Calculated properties

Si dangling bond (backed by two Si and one O) with added CH3 near the interface of HfO2/SiO2 on Si(001), 0.6 Å into the Si from interface 1, the upper (001) face of Si against SiO2 / r2SCAN (remark: one site in one model; the site was built around H, so may be tight; a lower structure may be missing; not checked against measurements) / EB vs. free CH3 radical, positive if bound, constant charge 0 2.76 eV / binding energy (positive if bound) relative to a free CH3 radical (Fermi level at the VBM of Si) 2.65 eV / binding energy (positive if bound) relative to a free CH3 radical (Fermi level at mid-gap of Si) 2.76 eV / binding energy (positive if bound) relative to a free CH3 radical (Fermi level at the CBM of Si) 2.76 eV
O dangling bond (backed by one Si) with added CH3 near the interface of SiO2 on Si(001), 4.0 Å into the amorphous SiO2 from interface 1 / HSE06 (remark: one site in one model; the site was built around H, so may be tight; a lower structure may be missing; not checked against measurements) / binding energy (positive if bound) relative to a free CH3 radical (Fermi level at the VBM of Si) 3.11 eV / binding energy (positive if bound) relative to a free CH3 radical (Fermi level at mid-gap of Si) 2.55 eV / binding energy (positive if bound) relative to a free CH3 radical (Fermi level at the CBM of Si) 1.98 eV
a Si dangling bond (backed by two Ge and one O) with added CH3 near the interface of HfO2/SiO2 on Si0.75Ge0.25(001) strained to Si, 0.4 Å into the Si0.75Ge0.25 from interface 4, the lower (001) face of Si0.75Ge0.25 against SiO2 / HISS (remark: one site in one model; the site was built around H, so may be tight; a lower structure may be missing; not checked against measurements) / EB vs. free CH3 radical, positive if bound, constant charge 0 3.51 eV / binding energy (positive if bound) relative to a free CH3 radical (Fermi level at the VBM of Si0.75Ge0.25) 3.44 eV / binding energy (positive if bound) relative to a free CH3 radical (Fermi level at mid-gap of Si0.75Ge0.25) 3.51 eV / binding energy (positive if bound) relative to a free CH3 radical (Fermi level at the CBM of Si0.75Ge0.25) 3.37 eV